[HSE06+D3] VYS4 (space group P-1, #2): lattice constant a = 6.511 Å, lattice constant b = 6.720 Å, lattice constant c = 6.965 Å, density = 2.963 g/cm³, mean distance to the nearest neighbour = 2.218 Å, shortest distance from V to its first shell of neighbours = 2.085 Å
[DFT-r2SCAN] NaRbS (space group F-43m, #216) (remark: without LO-TO splitting): top optical phonon = 171 cm⁻¹
[DFT-PBEsol] Heusler FeCo2Ge (space group Fm-3m), +1.2% uniaxial strain along [110]: density of states within about 0.2 eV of the Fermi level = 1.163 states/eV per atom, mean Fermi velocity = 2.101 10⁵ m/s, spin polarisation near the Fermi level = -67.44 %, largest spin moment on one atom = 2.798 μB, energy relative to the unstrained cell = 1.108 meV/atom, uniaxial stress, positive in tension = 2.459 GPa
[rVV10] VBrCl (space group P3m1) (remark: not the ground state): elastic constant C44 = 8.22 GPa, largest spin moment on one atom = 2.613 μB, Poisson's ratio (Hill average) = 0.277